Calculated properties

* Mn-Fe-Pt-Co compound MnFePtCo9 in P3m1, -1% biaxial strain in the (0001) plane: PBE strain component in the direction normal to (0001) 0.566 %